We ran DFT (PBEsol) on zirconium nitride (10-10) [#194] (slab thickness = 8.2 Å) and found that its work function is 3.97 eV. Experiment gives ZrN (Fm-3m) a work function of 3.9 eV.
We ran DFT (PBE) on a sheet of Sn4Te3S3Se2 (remark: doubtful) and found that its work function is 4.96 eV.
We ran DFT (PBEsol) on the (10-10) surface of TiCrP [P-62m] (11.0 Å film) (remark: doubtful) and found that its work function is 4.11 eV.
When TaNb2N3 (10-10) [#155] (slab thickness = 7.4 Å) is calculated with DFT (r2SCAN), the work function is 4.20 eV.
We ran RPBE on a (001) film of MnP (about 9 Å thick) and found that its work function is 4.81 eV.
When chromium nitride (11-20) [#187] (slab thickness = 6.6 Å) is calculated with DFT (PBE) (remark: doubtful), the work function is 4.50 eV.
When the (11-20) surface of AlB2-type CaGa2 [P6/mmm] (6.5 Å film) is calculated with DFT (PBEsol), the work function is 3.94 eV.
When PtAu3 (010) [#12] (slab thickness = 8.5 Å) is calculated with DFT (PBEsol), the work function is 5.26 eV.
We ran rev-vdW-DF2 on a (101) film of LiMgN (about 12 Å thick, with K for the outermost Li) and found that its work function is 2.04 eV.
When Li3Al2 (0001) [#166] (slab thickness = 14.0 Å) is calculated with optB88-vdW, the work function is 4.40 eV.
We ran DFT (PBE) on Mn3Ge (111) [#221] (slab thickness = 6.2 Å) and found that its work function is 4.55 eV.
We ran DFT-LDA on a two-dimensional crystal of WSSe [#160] (N = 4 layers) (remark: doubtful) and found that its work function is 5.83 eV.
We ran DFT (PBEsol) on the (11-20) surface of NaCrSe2 [R-3m] (7.4 Å film) and found that its work function is 4.09 eV.
We ran DFT (PBEsol) on L11 NiCu (10-10) [#166] (slab thickness = 4.3 Å) and found that its work function is 4.94 eV.
When the (100) surface of YTiGe [P4/nmm] (4.0 Å film) is calculated with DFT (r2SCAN), the work function is 3.25 eV.
When a two-dimensional crystal of YCI [#12] (layer count 1) is calculated with r2SCAN+D3(BJ), the work function is 4.39 eV.